First-principles data

Mn solute at the Σ9(221)[1$\bar{1}$0] STGB in fcc Rh, solute on the Rh site 1.7 Å away from the interface plane, boundary area of 0.87 nm² per solute atom | r2SCAN (remark: this method missed its lab check) | E$_{seg}$ relative to a substitutional site in bulk Rh (negative if bound) -0.01 eV